Computed values

When GdY<sub>2</sub>Ni<sub>9</sub> in R-3m is calculated with r2SCAN, with independent particles, the optical constant k of the film at 365 nm is 2.76 and the 365 nm refractive index (RI) of the film is 2.00. We ran r2SCAN+U with the gap of HSE06, with independent particles on Mg<sub>3</sub>Ga<sub>2</sub>Se<sub>6</sub> in R3 and found that its optical constant k of the film at 365 nm is 0.21 and its 365 nm refractive index (RI) of the film is 2.75. We ran r2SCAN, with independent particles on Tm<sub>3</sub>Fe<sub>2</sub>Ge<sub>3</sub> in Cmcm and found that its optical constant k of the film at 365 nm is 2.11 and its 365 nm refractive index (RI) of the film is 2.54. We ran r2SCAN with the gap of HSE06, with independent particles on TiTaSbO<sub>6</sub> in P-1 and found that its optical constant k of the film at 365 nm is 0.00 and its 365 nm refractive index (RI) of the film is 2.60.